Simulation summary

| Formula | Space group | Case | Method | Remark | Result |
|---|---|---|---|---|---|
| MgTa2S4 | Imm2 | N substituting for S (4-fold site), 1 in 20 | PET-MAD-S 1.6 (machine-learned potential) | - | substitution energy 0.7 eV |
| V5Mn6Si | Cmmm | (010) slab, d_slab = 6.0 Å | r2SCAN | doubtful | electron work function 4.7 eV |
| NbCuAl | I4mm | neutral niobium vacancy defect, 27-atom host supercell, chemical potentials taken from the elemental phases | optB88-vdW | doubtful: it includes the strain energy of another functional's geometry | formation energy E_f 2.0 eV |
| Sc2GaSn3 | - | (001)-oriented film, ~8 Å thick, indexed on the ordered crystal's axes, outermost Sn replaced by Ge | LDA | doubtful | DOS within ~0.2 eV of EF 0.954 states/eV per atom |
| Zn3Al2Sn3N8 | Pm | Pb substituting for Sn (site 1 of 3), 1 in 6 | HSE06 | - | DOS within ~0.4 eV of EF 0.081 states/eV per atom |
| MgHfRh4Zn2 | P4/mmm | neutral Mg vacancy, 32-atom cell, from the pure elements | PBEsol | - | formation energy E_f 3.2 eV |
| Pb4CdS5 | I4 | (110) slab, d_slab = 12.9 Å | r2SCAN | - | valence band maximum below the vacuum level 4.7 eV |
| Ta2Re5 | C2/m | - | PBEsol | - | cell volume per atom 15 Å3/atom |
| Mg2Mo3O8 | P63mc | gallium-for-magnesium substitution (6-fold site), 1-in-4 replacement | r²SCAN+D3(BJ) | doubtful: this method may have relaxed the cell to another structure than the given one | substitution energy 2.2 eV |
| TiTe | P4/nmm | neutral interstitial carbon, 32 atoms per supercell | r²SCAN+D3(BJ) | - | DOS within ~0.4 eV of EF 0.698 states/eV per atom |
| GeI2 | R-3m | sheet, 1 layer | HISS | - | valence band maximum below the vacuum level 6.6 eV |
| NaAgGa2Te4 | I-42m | - | PBEsol | - | c44 7.52 GPa; largest normal-mode wavenumber at the simulation cell's Brillouin-zone center 227.6 cm-1; Poisson's ratio (Hill) 0.389; polycrystalline longitudinal elastic wave velocity vl 3.098 km s⁻¹; speed of sound (shear waves, polycrystal) 1.323 km s⁻¹; ΘD (elastic) 140.9 K |
| Sr2V2O7 | P-1 | neutral interstitial strontium, 44 atoms per supercell | r2SCAN | - | total magnetization of the cell 2 Bohr magnetons; largest local magnetic moment (spin contribution) 0.750 Bohr magnetons |
| HfZrAg | P4/mmm | - | MS-B86bl | - | DOS within ~0.2 eV of EF 0.462 states/eV per atom |
| TaMoN | P4/nmm | silver-for-molybdenum substitution, 12.5% Ag substitution | HSE06 | - | DOS within ~0.4 eV of EF 0.290 states/eV per atom |
| NaBi3O4Br2 | Amm2 | phosphorus-for-oxygen substitution, 1-in-12 replacement | r2SCAN | - | unit-cell parameter a 5.456 angstrom; b lattice parameter 5.836 angstrom; c lattice constant 13.01 angstrom; doped-site bond distance d_avg, averaged over the 4 nearest neighbours 2.444 angstrom; relative variation of the volume per atom 5.135 % |